Simulation summary

formula & space group & system & theory & remark & result \\
\hline
Mo(110) with an adatom & - & added Mo atom (originally bonded to 4 Mo) carrying 4 CO, periodic surface cell, 1.75 nm² in area & r2SCAN+rVV10 & a state may be metastable & Bader net atomic charge (NAC) of Mo 1.34 e; sum of the Bader charges of the ligands -4.18 e; outward movement of the Mo atom 0.50 Å; no. of Mo-surface bonds left 0.0 \\
YAG (yttrium aluminum garnet) & - & Al-site Mo, site 16a, first coordination shell 6 × O, average site–O distance 1.92 Å & r²SCAN & - & net atomic charge of Mo from Bader analysis, defect charge state +3 2.96 e; net atomic charge of Mo from Bader analysis, defect charge state +2 2.67 e; net atomic charge of Mo from Bader analysis, defect charge state +1 2.33 e; net atomic charge of Mo from Bader analysis, defect charge state 0 1.90 e \\
ordered Ge$_{0.25}$Si$_{0.75}$ & P$\bar{4}$m2 & Ge-site Mo, ordered alloy & r²SCAN & may be far off, from a poor partition & net atomic charge of Mo from Bader analysis, defect charge state 0 0.29 e; net atomic charge of Mo from Bader analysis, defect charge state -1 0.18 e \\
trigonal tellurium & P3$_{1}$21 & interstitial Mo & r2SCAN+rVV10 & this charge state isn't settled & net atomic charge of Mo from Bader analysis, defect charge state +1 0.72 e; net atomic charge of Mo from Bader analysis, defect charge state 0 0.63 e \\